GGA-PBEsol run on cristobalite-type germanium dioxide in P41212, Al-for-Ge substitution, substitution level 1/8 finished: substitution energy = -0.79 eV
vdW-DF2 run on GeFe2O4 in I41/amd, Al substituting for Ge, 1 in 4 (remark: doubtful: it includes the strain energy of another functional's geometry) finished: substitution energy = -5.20 eV
TPSS run on AgMg2GaS4 in Pmn21, Li substituting for Ag, 1 in 4 (remark: doubtful: it includes the strain energy of another functional's geometry) finished: substitution energy = -2.34 eV
r²SCAN run on lanthanum antimonide La2Sb in I4/mmm, Pb-for-Sb substitution, substitution level 1/10 finished: substitution energy = 1.23 eV
DFT-LDA run on PbSiGe2 in R3m, Bi-for-Pb substitution, substitution level 1/7 finished: substitution energy = 0.43 eV
GGA-PBE run on InAl2Sb3 in P1, Mg substituting for Al (site 2 of 4), 1 in 8 finished: substitution energy = 0.18 eV
GGA-PBE run on InSc3N4 in Pmm2, Mn substituting for Sc (site 3 of 3), under +2% of biaxial strain in the (001) plane ({10-10} on the underlying hexagonal axes), 1 in 12 finished: substitution energy = 3.79 eV
rVV10 run on SnGe4SeTe4 in Cm, As substituting for Te (site 4 of 4), 1 in 12 finished: substitution energy = 0.68 eV
r2SCAN+rVV10 run on delafossite copper indium oxide, Sn-for-In substitution, substitution level 1/7 finished: substitution energy = 1.01 eV
PET-OMat-S (machine-learned potential) run on WGeSi in Cm, Ga-for-Si substitution (next to 5 Ge and 5 W), substitution level 1/12 finished: substitution energy = 0.39 eV
MACE-MPA-0 (machine-learned potential) run on SiC in P3m1, Sb substituting for Si (site 2 of 5), 1 in 20 finished: substitution energy = 3.66 eV
GGA-PBEsol run on potassium sodium iodide KNaI2 in R-3m, Cl-for-I substitution, substitution level 1/14 finished: substitution energy = -0.59 eV
PBE+D3(BJ) run on WNbS2Se2 in Cm, P-for-S substitution (next to 2 Nb and 1 W), substitution level 1/12 finished: substitution energy = 1.91 eV
MACE-MPA-0+D3(BJ) (machine-learned potential) run on MoSSe in Cm, As-for-S substitution (site 4 of 4), substitution level 1/8 finished: substitution energy = 1.74 eV
LAK run on Al3N2P in P3m1, Sc-for-Al substitution (site 3 of 6), substitution level 1/18 (remark: doubtful: it includes the strain energy of another functional's geometry) finished: substitution energy = -1.44 eV
GGA-PBEsol run on SnGeSi3 in Cm, Sb-for-Sn substitution (next to 4 Si), substitution level 1/6 finished: substitution energy = 0.63 eV
r²SCAN run on tantalum niobium oxide Ta3NbO10 in Amm2, H-for-O substitution (site 3 of 6), substitution level 1/20 (remark: doubtful: it includes the strain energy of another functional's geometry) finished: substitution energy = 5.08 eV
PET-OMat-S (machine-learned potential) run on indium gallium phosphide In3GaP4 in R3m, Si-for-Ga substitution, substitution level 1/4 finished: substitution energy = 0.96 eV
GGA-PBE run on barium magnesium manganese oxide BaMgMnO3 in C2, Ga-for-Mg substitution, substitution level 1/6 finished: substitution energy = 3.46 eV
GGA-PBE run on Si9Ge3N16 in P1, C substituting for N (site 3 of 16), 1 in 16 (remark: doubtful: it includes the strain energy of another functional's geometry) finished: substitution energy = 3.54 eV
SevenNet-0 (machine-learned potential) run on yttrium scandium indium nitride YSc2InN4 in I4/mmm, S-for-N substitution (next to 1 In, 4 Sc and 1 Y), substitution level 1/16 finished: substitution energy = 0.39 eV
GGA-PBE run on ZrSi5N8 in I-4, V substituting for Si (site 1 of 2), 1 in 10 finished: substitution energy = 0.97 eV
GGA-PBE run on molybdenum tungsten nitride MoW2N3 in R32, C-for-N substitution, substitution level 1/12 finished: substitution energy = -0.52 eV
GGA-PBE run on Zn4TeSe3 in P-43m, P substituting for Te, 1 in 4 finished: substitution energy = 1.07 eV